Simulation summary

- perovskite YTiO3 (Pnma): DFT-PBEsol (remark: doubtful: differences from other cells or methods may come from unequal k-meshes, smearings or other settings) maximum atom-resolved spin moment 0.660 μB; vs experiment: ordered moment 0.77 μB (powder, for Ti, low temperature, neutron diffraction)
- Mo4AlGeC2 (P-6m2, No. 187), Ge-site Pb, substitution level 1/4: DFT-PBEsol electronic DOS in a window of about ±0.4 eV centered on the Fermi energy 0.594 states/eV per atom
- AgFeO2, (001) slab, ~10 Å thick, indexed on the ordered crystal's axes, outermost Ag replaced by Na: DFT-HSE06 (remark: doubtful: the run may have ended in a false, metastable or unconverged electronic or spin state) ionization potential 4.48 eV
- AuGa (Pnma, No. 62), (1 0 0) facet, 9.1 Å slab: DFT-r2SCAN computed band-gap energy 0.00 eV; vs experiment: bulk AuGa (B31, Pnma): band gap 0 eV (a metal, no gap)
- Rb2CuF5 (P4/mmm, No. 123), F-site Cl (5-fold site), substitution level 1/20: PBEsol+SOC (remark: doubtful: the moment doesn't fit the electron count, so bands are partly filled on this k-mesh) total spin moment per cell 3.676 μB, maximum atom-resolved spin moment 0.993 μB, maximum absolute local orbital moment 0.089 μB
- Sn5CdSe6 (C2/m, No. 12): DFT-r2SCAN average distance d_avg from Se to the 6 nearest atoms 2.991 Å
- MgZrRhGa (F-43m, No. 216): rSCAN refractive index at a wavelength of 193 nm 1.337, Im(ñ) at 193 nm 2.083
- Mg2Zn4SSe5 (P3m1), neutral Mg vacancy (site 1 of 2), 48-atom cell: DFT-r2SCAN computed largest Eg near the Fermi energy 2.083 eV, computed occupied-unoccupied gap 0.000 eV
- CaY2Ru (P4/mmm, No. 123), (1 1 0) facet, 12.0 Å slab: OFR2 (remark: doubtful) electronic DOS in a window of about ±0.2 eV centered on the Fermi energy 0.941 states/eV per atom
- MgScPdNi (F-43m, No. 216), neutral Pd-site vacancy, 32-atom supercell: OFR2 electronic DOS in a window of about ±0.4 eV centered on the Fermi energy 0.614 states/eV per atom
- Mg2PtAl (P63/mmc, No. 194), (11-20) facet, 10.9 Å slab: DFT-r2SCAN surface energy σ 1.37 J m-2
- In5GaAs4Sb2 (Pmm2, No. 25), neutral In-site vacancy (site 1 of 5), 24 atoms per supercell, pure elements as reference: DFT-r2SCAN formation energy E_f 3.87 eV
- Ti2Co2NiSi4 (P-3m1, No. 164): MS-PBEl (remark: doubtful: it includes the strain energy of another functional's geometry) ΔHf -0.48 eV atom⁻¹
- In6AsSb5 (Amm2), neutral Sb-on-In antisite (site 2 of 4), 24-atom cell, from the pure elements: DFT-HSE06 (remark: doubtful: it includes the strain energy of another functional's geometry) formation energy E_f 0.49 eV
- HgGeS (P3m1, No. 156), (11-20) facet, 10.7 Å slab: DFT-HSE06 computed lowest direct bandgap 1.571 eV
- La3Pd (Cmcm, No. 63): DFT-PBEsol cell volume per atom 29.3 Å^3/atom